Computed values

## CsInZnSe2 (Cmme)
GW (G₀W₀@r2SCAN) results
calculated Eg^dir: 0.549 eV